DFT results

Calculations on orthorhombic TiSi3C4 (space group Pmm2) ((001) in-plane biaxial strain of +0.5%) with r2SCAN+D3(BJ)-ATM yield a static dielectric constant of 13.8.
Calculations on La2STeH2 (space group P-3m1) with r2SCAN yield a static dielectric constant of 15.2.
Calculations on monoclinic Ac4N2Te3 (space group C2/m) with r2SCAN yield a static dielectric constant of 20.0.
With PBEsol, we obtain for orthorhombic Mg3S2Se (space group Immm) a static dielectric constant of 16.1.
With r2SCAN, we obtain for monoclinic K4SiCN4 (space group C2/m) a static dielectric constant of 7.3.
With r2SCAN, we obtain for TiSnO4 (space group I41md) (remark: doubtful: two programs disagree under PBEsol) a static dielectric constant of 98.7.
Calculations on delafossite CuGaO2 with LDA yield a static dielectric constant of 10.3.
Calculations on tetragonal SrGaAlSe4 (space group P4/nbm) with r2SCAN+D3(BJ) yield a static dielectric constant of 9.2.
Calculations on monoclinic Pb3CdTe4 (space group C2/m) with PBEsol (remark: doubtful) yield a static dielectric constant of 120.8.
Calculations on monoclinic Mg2SiTeSe3 (space group Cm) with PBEsol yield a static dielectric constant of 8.4.
Calculations on cubic BAs (space group F-43m) (at 3 GPa) with AM05 yield a static dielectric constant of 9.9.
With PBEsol, we obtain for rhombohedral Ba2BiI (space group R-3m) (remark: doubtful) a static dielectric constant of 15.0.
With r2SCAN, we obtain for defect chalcopyrite CdAl2Se4 (space group I-4) a static dielectric constant of 8.4.
Calculations on GaAl4N5 (space group Imm2) with PBEsol yield a static dielectric constant of 8.8.
With PBEsol, we obtain for tetragonal In2S2Te (space group I41md) a static dielectric constant of 9.0.
Calculations on BiSb5WO12 (space group P1) with r2SCAN yield a static dielectric constant of 19.7.
Calculations on orthorhombic CsInBr3 (space group Imm2) with r2SCAN yield a static dielectric constant of 5.1.
In experiments on unstrained SrO (Fm-3m), the static permittivity is 13. With PBEsol, we obtain for rock-salt SrO ([111] axis strained uniaxially by -2.4%) a static dielectric constant of 18.6.
With r2SCAN, we obtain for trigonal Na2InScS4 (space group P-3m1) a static dielectric constant of 14.3.
With PBEsol, we obtain for cubic KSrP (space group F-43m) a static dielectric constant of 9.9.
With PBEsol, we obtain for rhombohedral LiSc2TaO6 (space group R3) a static dielectric constant of 19.8.
Calculations on zircon LuVO4 (uniaxial strain ∥ [110]: +2%, transverse dimensions constant) with r2SCAN yield a static dielectric constant of 12.0.
With PBEsol, we obtain for cubic HgInI (space group F-43m) a static dielectric constant of 16.6.
Calculations on cubic Ba2AlNbO6 (space group Fm-3m) (pressurized to 6 GPa) with r2SCAN yield a static dielectric constant of 22.6.